Simulation summary

At the PBEsol0 level, CdInBiTe [R3m] (on the lattice of CdInSbTe) shows a computed lowest direct bandgap of 0.638 eV.
At the WC level, CrTiZr4N6 [C2/m] shows a computed VBM–CBM gap of 0.00 eV.
At the PBEsol level, LiLu2NbO6 [P21/c] (-1.6% biaxial strain in the (010) plane) shows an effective mass of electrons of 1.13 m0.
At the SevenNet-l3i5 (machine-learned potential) level, Ga3Ba7O2 [Cmmm] shows a Voigt–Reuss–Hill shear modulus of 9.57 GPa, an isotropic Young's modulus in the Voigt–Reuss–Hill (VRH) scheme of 25.92 GPa, a ν (Hill average) of 0.354, a polycrystalline longitudinal elastic wave velocity vl of 2.902 km/s, a S-wave velocity of the polycrystalline material of 1.379 km/s and a Debye temperature from elastic constants of 143.9 K.
According to PBEsol, Al3Rh2Ru [P4/mmm] has a formation enthalpy of -0.97 eV per atom.
According to WC, IrGa4Al [I4/mcm] (-3.6% biaxial strain in the (001) plane) (remark: doubtful: the result may owe much to the strain of another method's geometry) has a D(E) averaged from about 0.4 eV below to about 0.4 eV above EF of 0.372 states/eV per atom.
According to PBEsol, Fe3MnSi4 [R3] (under biaxial strain of -1.6% in the (0001) plane) (remark: doubtful: the smearing may have much effect on the result) has a largest single-site spin moment (m_max) of 0.469 μ_B.
According to MS0, Ti3WHfC5 [R3m] (at 2 gigapascals) has a D(E) averaged from about 0.2 eV below to about 0.2 eV above EF of 0.201 states/eV per atom.
According to HSE03, Pd2GdSi2 [I4/mmm] has a cell volume per atom of 17.2 Å^3/atom.
According to r²SCAN0, Sn2Ge6Se6TeS [Imm2] has a computed lowest direct bandgap of 1.229 eV.
According to PBEsol, Zr2C3 [Cmcm] (remark: without LO-TO splitting) has a highest optical phonon frequency at Γ of 1049 cm⁻¹.
According to r²SCAN+D3(BJ), C10H6N2O2 [P-1] has an a of 7.343 Å, a lattice constant b of 8.206 Å, a length of lattice vector c of 8.250 Å, a theoretical density of 1.470 g/cm³ and a nearest-neighbor distance averaged over all atoms of 1.168 Å.
According to MACE-MPA-0 (machine-learned potential), NiCr8 [I4/mmm] has a minimum optical phonon frequency ω_min at the Γ point (imaginary modes negative) of 126.7 cm⁻¹.
According to HSE06, Hf2CN4 [P-3m1] has a computed VBM–CBM gap of 3.53 eV.
At the r2SCAN level, Sn3CuBa [I4mm] shows a formation enthalpy of -0.43 eV per atom.
At the vdW-DF2 level, HgMoF6 [P63/mmc] shows a computed VBM–CBM gap of 0.41 eV.
At the PET-OMAD-S (machine-learned potential) level, YZnIn2 [P4/nmm] shows a C44 of 17.84 GPa, a ν (Hill average) of 0.303, a polycrystalline longitudinal elastic wave velocity vl of 3.628 km/s, a S-wave velocity of the polycrystalline material of 1.929 km/s and a Debye temperature from elastic constants of 227.7 K.
According to MS-B86bl, BaSbAs2 [C2/m] (shear strain of +4.5% between the [010] and [100] directions) has a D(E) averaged from about 0.2 eV below to about 0.2 eV above EF of 0.059 states/eV per atom.
At the rVV10+SOC level, LaHI2 [R3m] shows a computed VBM–CBM gap of 2.68 eV.
According to r2SCAN, Hg4CoY5 [P4/mmm] has a formation enthalpy of -0.51 eV per atom.
According to LDA, C16H22Br6F2N2Pb [P-1] (remark: doubtful) has an ε∞ (isotropic average) of 4.064 and a long-wavelength index of refraction (isotropic average) of 2.016.
According to PBEsol, VTaO5 [P-1] has an a of 4.764 Å, a lattice constant b of 5.392 Å, a length of lattice vector c of 6.549 Å, a theoretical density of 6.706 g/cm³ and a nearest-neighbor distance averaged over all atoms of 1.801 Å.
At the MACE-MPA-0 (machine-learned potential) level, ZnIr3V2 [P4/mmm] shows a C44 of 116.4 GPa, a ν (Hill average) of 0.307, a polycrystalline longitudinal elastic wave velocity vl of 5.064 km/s, a S-wave velocity of the polycrystalline material of 2.672 km/s and a Debye temperature from elastic constants of 368.9 K.
According to r²SCAN+D3(BJ), C2H14F4O5SeZr [P-1] (remark: doubtful) has a hole effective mass mh* harmonically averaged over directions of 6.988 m0.